Calculated properties

## orthorhombic BaSrHfTiO₆ (space group Pmmm)
DFT-r2SCAN results
calculated bandgap: 2.8 eV

## fluorite-type cobalt disilicide (space group Fm-3m), (110) surface plane, 9.4 Å film
PW91 results
remark: doubtful: it includes the strain energy of another functional's geometry
surface energy per unit area: 1.7 J/m^2

## hexagonal WSeTe (space group P6₃mc), 2D sheet, 1 layer
DFT-r2SCAN results
calculated min. direct gap: 1.596 eV

## rhombohedral ordered AlP₀.₅As₀.₅ (space group R3m)
DFT-PBEsol results
lowest optical-branch frequency at the BZ center (negative for an imaginary mode): 85.09 1/cm

## rutile TiO2 (space group P42/mnm), (100) surface, 11.5 Å film
optB86b-vdW results
remark: doubtful: it includes the strain energy of another functional's geometry
surface energy per unit area: 1.1 J/m^2
measured: TiO2 (rutile, P42/mnm): mean surface energy 2.2 J/m² (calorimetry)

## monoclinic Mg₂CdHgTe₄ (space group Pm), neutral magnesium-site vacancy (site 1 of 2), 32-atom cell
DFT-PBEsol results
remark: doubtful
net μ_spin per cell: 0.367 Bohr magnetons
largest local spin magnetic moment μ_spin: 0.028 Bohr magnetons

## monoclinic PtPdSe₂S₂ (space group Pc), 2D sheet, 1 layer
rev-vdW-DF2 results
avg. NN distance rNN: 2.304 Å
separation of the outermost nuclei along the surface normal: 1.447 Å
lattice parameter a: 5.555 Å
lattice parameter b: 5.704 Å

## rhombohedral CuAl (space group R-3m)
DFT-PBEsol results
density of states N(E) averaged over approximately EF ± 0.2 eV: 0.311 states/eV per atom
Fermi velocity averaged over the Fermi surface: 9.483 10⁵ m/s

## monoclinic GaAl₅PAs₅ (space group Pm), neutral gallium on the aluminum site (site 1 of 5), 24-atom cell, from the pure elements
RPBE results
remark: doubtful: it includes the strain energy of another functional's geometry
energy of formation: 0.3 eV

## ordered AlTe₀.₅Se₀.₅, 2D sheet
HSE06@PBE results
remark: doubtful
E_vac − E_CBM: 3.3 eV

## tetragonal SnPb₂CGe₂ (space group I-4m2), (100) surface plane, 4.2 Å film
DFT-PBEsol results
remark: doubtful
work function Φ: 4.4 eV

## LuTaO4 (space group Pc), (010) surface, 10.1 Å film
PET-MAD-S 1.6 (machine-learned potential) results
surface energy per unit area: 1.0 J/m^2

## orthorhombic AgCuAu₂Sn₂ (space group Immm), (100) surface plane, 8.0 Å film
DFT-PBE results
density of states N(E) averaged over approximately EF ± 0.2 eV: 0.350 states/eV per atom

## bcc elemental iron (space group Im-3m), (001) surface plane, 17.0 Å film
DFT-r2SCAN results
remark: doubtful: it includes the strain energy of another functional's geometry
surface energy per unit area: 2.3 J/m^2
measured: Fe (δ, Im-3m): mean surface energy 1.91 J/m² (at melting point, in argon, zero creep)

## cubic LiMg₃Ag₄ (space group Im-3m), neutral silver on the magnesium site, 32-atom cell
DFT-PBE results
remark: doubtful
density of states N(E) averaged over approximately EF ± 0.4 eV: 0.296 states/eV per atom

## orthorhombic ScNbSi₂ (space group Pmc2₁), neutral silicon-site vacancy (next to 3 Nb, 4 Sc and 2 Si), 32-atom cell
DFT-PBE results
average nearest-neighbor outward relaxation at the defect site: -0.030 Å
max. displacement of host atoms: 0.155 Å

## wurtzite carborundum, phosphorus at the silicon position, 4.17% P
DFT-PBE results
lattice parameter a: 3.085 Å
unit cell dimension c: 5.072 Å
mean distance between the dopant and its 4 nearest neighbours: 1.832 Å
relative change in mean atomic volume: -0.493 %

## TiVSi4 (space group Amm2), (010) surface, 5.2 Å film
DFT-PBE results
surface energy per unit area: 1.9 J/m^2

## tetragonal Pb₃Se₂Te (space group I4/mmm), (110) surface plane, 6.2 Å film
DFT-PBEsol results
remark: doubtful
surface energy per unit area: 0.2 J/m^2

## BaZrTe6 (space group Amm2), sheet, 2 layers
vdW-DF-cx results
calculated bandgap: 0.0 eV

## hexagonal SbNbS₄ (space group P-6m2), titanium at the niobium position, 1 in 4
PBE+D3(BJ) results
substitution energy E_sub: -0.1 eV

## orthorhombic gallium orthoniobate (space group Cmmm), (010) surface plane, 6.7 Å film
DFT-PBEsol results
surface energy per unit area: 0.2 J/m^2

## Ni3PdSi4 (space group Pm)
DFT-r2SCAN results
density of states N(E) averaged over approximately EF ± 0.4 eV: 0.276 states/eV per atom

## monoclinic Cd₄S₂SeTe (space group Cm)
DFT-r2SCAN results
separation of the closest pair of atoms: 2.561 Å